Calculated properties

compound; symmetry; case; theory; result
tetragonal strontium nickel tungstate (101) surface; -; -; the study of adsorption in HSE06+D4 (starting from r2SCAN's structures); "HSE06-D4 adsorption energy of H2O -0.88 eV; HSE06-D4 adsorption energy of NH3 -0.91 eV; H2O adsorption energy minus NH3 adsorption energy using HSE06 with Grimme's D4 dispersion correction 0.03 eV"
trirutile Cr2WO6 (001) surface; -; -; the study of adsorption in HSE06+D4 (starting from r2SCAN's structures); "HSE06-D4 adsorption energy of H2O -1.47 eV; HSE06-D4 adsorption energy of NH3 -1.53 eV; H2O adsorption energy minus NH3 adsorption energy using HSE06 with Grimme's D4 dispersion correction 0.06 eV"
ZrGeO4; I41/a; (001) surface; the study of adsorption in HSE06+D4 (starting from r2SCAN's structures); "HSE06-D4 adsorption energy of H2O -0.99 eV; HSE06-D4 adsorption energy of NH3 -1.12 eV; H2O adsorption energy minus NH3 adsorption energy using HSE06 with Grimme's D4 dispersion correction 0.13 eV"
Sc6WO12 (0001) surface; R-3; -; the study of adsorption in HSE06+D4 (starting from r2SCAN's structures); "HSE06-D4 adsorption energy of H2O -0.89 eV; HSE06-D4 adsorption energy of NH3 -0.87 eV; H2O adsorption energy minus NH3 adsorption energy using HSE06 with Grimme's D4 dispersion correction -0.02 eV"
Sr3Al2O6 (tristrontium aluminate); I4/mmm; (001) slab; the study of adsorption in HSE06+D4 (starting from r2SCAN's structures); HSE06-D4 adsorption energy of H2O -0.78 eV
alpha-Mg2V2O7; P21/c; (010) surface; the study of adsorption in HSE06+D4 (starting from r2SCAN's structures); "HSE06-D4 adsorption energy of H2O -1.00 eV; HSE06-D4 adsorption energy of NH3 -1.11 eV; H2O adsorption energy minus NH3 adsorption energy using HSE06 with Grimme's D4 dispersion correction 0.11 eV"
manganese titanate-I (0001) surface; -; -; the study of adsorption in HSE06+D4 (starting from r2SCAN's structures); "HSE06-D4 adsorption energy of H2O -0.87 eV; HSE06-D4 adsorption energy of NH3 -0.94 eV; H2O adsorption energy minus NH3 adsorption energy using HSE06 with Grimme's D4 dispersion correction 0.07 eV"
hexagonal FeInO3; P63/mmc; (10-10) surface; the study of adsorption in HSE06+D4 (starting from r2SCAN's structures); "HSE06-D4 adsorption energy of H2O -0.83 eV; HSE06-D4 adsorption energy of NH3 -1.36 eV; H2O adsorption energy minus NH3 adsorption energy using HSE06 with Grimme's D4 dispersion correction 0.53 eV"
NdBiO2Cl2 (001) surface; P4/nmm; slab: large; the study of adsorption in HSE06+D4 (starting from r2SCAN+rVV10's structures); HSE06-D4 adsorption energy of H2O -0.43 eV
BiScS3; R3c; (11-20) surface, slab: large; the study of adsorption in HSE06+D4 (starting from r2SCAN+rVV10's structures); HSE06-D4 adsorption energy of H2O -1.38 eV
TbVO4; I41/amd; (100) surface; the study of adsorption in HSE06+D4 (starting from r2SCAN's structures); "HSE06-D4 adsorption energy of H2O -0.89 eV; HSE06-D4 adsorption energy of NH3 -1.05 eV; H2O adsorption energy minus NH3 adsorption energy using HSE06 with Grimme's D4 dispersion correction 0.15 eV"
Y2FeCrO6 (111) surface; P21/c; -; the study of adsorption in HSE06+D4 (starting from r2SCAN's structures); HSE06-D4 adsorption energy of H2O -1.13 eV
cubic gallium phosphide (110) surface; -; slab: large; the study of adsorption in HSE06+D4 (starting from r2SCAN's structures); HSE06-D4 adsorption energy of H2O -1.05 eV
FeVMoO7 (010) surface; P-1; -; the study of adsorption in HSE06+D4 (starting from r2SCAN's structures); "HSE06-D4 adsorption energy of H2O -0.69 eV; HSE06-D4 adsorption energy of NH3 -1.06 eV; H2O adsorption energy minus NH3 adsorption energy using HSE06 with Grimme's D4 dispersion correction 0.37 eV"
Ag2ZnSiO4; Pc; (010) surface; the study of adsorption in HSE06+D4 (starting from r2SCAN's structures); "HSE06-D4 adsorption energy of H2O -0.80 eV; HSE06-D4 adsorption energy of NH3 -1.07 eV; H2O adsorption energy minus NH3 adsorption energy using HSE06 with Grimme's D4 dispersion correction 0.27 eV"